{"formula": "cubic InP (110) on trigonal CuScS2 (11-20)", "xc": "r2SCAN+rVV10", "work of separation [J/m2]": 0.66, "shortest film–substrate distance [Å]": 2.24, "interfacial dipole energy [eV]": -0.08}
{"formula": "Al_Si at the Pt2Si(001)/Si(001) interface", "case": "sheet concentration of 1.69×10¹⁴ atoms/cm²", "xc": "r2SCAN", "remark": "an idealized interface; this method failed its lab check", "n-type SBH modulation by the interfacial dopant, relative to the undoped contact [eV]": 0.20}
{"formula": "Na (110)/TiB (210) (FeB type)", "xc": "r2SCAN+rVV10", "work of separation [J/m2]": 1.19, "work of adhesion (capped at twice the metal surface energy) [J/m2]": 0.53, "equilibrium contact angle [°]": 0, "interfacial spacing d [Å]": 2.35}
{"formula": "tetragonal BaAu2O4 (112)/cubic GaP (110) stack", "xc": "r2SCAN+rVV10 with HSE06 band edges", "valence-band offset (film minus the substrate) [eV]": -0.91, "conduction-band offset (film minus the substrate) [eV]": -0.11}
{"formula": "ML HfS2/Nb2CS2 interface", "xc": "r2SCAN+rVV10", "unrelaxed work of separation W_sep [J/m2]": 0.273, "height of the monolayer above the substrate surface [Å]": 3.284, "WF of the contact [eV]": 5.701, "shift of the vacuum level caused by the 2D overlayer [eV]": -0.023}
{"formula": "cubic GaP (110)/cubic ZnSe (110) stack", "xc": "r2SCAN+rVV10", "valence-band offset (film minus the substrate) [eV]": 0.29}
{"formula": "monoclinic MoTe2 (001) contact on trigonal Se (10-10)", "xc": "r2SCAN+rVV10 with HSE06 band edges", "remark": "this method failed a lab check: a barrier's change between two metals on one substrate", "n-type Schottky barrier height [eV]": 0.84, "p-type Schottky barrier height [eV]": 0.73}
{"formula": "crystalline Ti3NbN4 on amorphous Al2O3 with 7 O/nm² between them", "xc": "r2SCAN", "remark": "a learned potential made the glass; this method failed its lab check", "effective work function (EWF) [eV]": 5.775}